- LaNiSi2 (R-3m), (11-20)-oriented surface, 7.8 Å thick film: r2SCAN nearest-neighbor distance averaged over all atoms 2.492 Å, film thickness (nucleus to nucleus) 5.998 Å, smallest interatomic separation 2.266 Å
- CrIrAl2 (Fm-3m): PET-OMat-S (machine-learned potential) (remark: without LO-TO splitting) top zone-centre optical mode 316 cm^-1
- VAu3 (P4/nmm): r²SCAN+SOC density of states within about 0.2 eV of the Fermi energy 0.671 states/eV per atom
- Sc2Rh3Ga (P-3m1): r2SCAN volume 15.4 Å³ per atom
- ZrBrCl (P21/m), sheet, 1 layer: mBEEF VBM depth below vacuum 4.85 eV
- Ni3Cu3Sn2 (Pmmm): r2SCAN density of states within about 0.4 eV of the Fermi energy 0.491 states/eV per atom
- Ca5PdAu4 (P4/mmm), (110) surface, 7.5 Å film: r2SCAN workfunction 2.86 eV
- Fe3Ge (Pm-3m), Cu substituting for Ge, 1 in 8: r2SCAN length of lattice vector a 3.647 Å, avg. dopant–NN distance (12 neighbors) 2.564 Å, relative change in volume per atom -1.527 %